Task: estimate the DFT-r2SCAN result for GaN (P63mc) with Ti on 6.25% of the Ga sites (2.7×10²¹ cm⁻³) (periodic array of neutral dopants, at the undoped r2SCAN lattice, site symmetry m) (remark: not checked against measurements; another form is close in energy, and other methods may prefer it).
Answer: ⟨dNN⟩ around Ti 1.985 Å, min. NN distance of Ti 1.959 Å, max. Ti NN distance 2.018 Å, deviation of the titanium position from the ideal site 0.05 Å, supercell magnetic moment per dopant atom 0.86 Bohr magnetons and ⟨dNN⟩ of the replaced atom in the pure host 1.948 Å